Simulation summary

hydroxylated anatase TiO2(001) surface (4.7 terminal OH/nm²), surface Ti atom (bonded to 5 O, and to O of the adsorbate; 1.6 Å below the adsorbate-free surface's top heavy atom) beside the adsorbed product of the step OH* + HCOOH → O2CH* + H2O, at a coverage of 0.78/nm² by r²SCAN+rVV10 (remark: the real surface's full reconstruction is left out; the product may have lower forms) -> minimum Ti–O bond length 1.85 Å, longest Ti–O bond length 2.04 Å, distance from surface Ti to the bonded O atom of the adsorbate 2.03 Å